Calculated properties

HfCl4 adsorbed on a full inhibitor layer of aniline (bound by aniline → C6H6N* + ½ H2; 3.0 per nm²), less one molecule per cell, on clean Rh(111) surface (supercell area of 0.99 nm²) was studied in r2SCAN+rVV10 (remark: r2SCAN+rVV10's magnetism here may be an artefact; the inhibitors move aside, over an unknown barrier), where its shortest distance from the molecule's Cl to the surface's Rh equals 2.44 Å, its shortest distance from the molecule's Hf to an inhibitor's N equals 2.05 Å, its h(Hf) of the precursor above the uppermost heavy atom of the unperturbed layer equals 1.0 Å and its net Bader charge on the adsorbed molecule equals -0.09 e.